Calculated properties

Calculations on orthorhombic antimony selenide (space group Pnma, orthorhombic) (-2% isotropic strain within the (100) plane) with PET-OMat-S+D3(BJ) (machine-learned potential) yield a lowest zone-centre optic mode frequency (negative when imaginary) of 21.17 cm-1.

Calculations on BeZnSe2 (space group Pmn21, orthorhombic) with HISS yield a computed smallest valence-to-conduction band gap at the same k-point of 3.719 eV.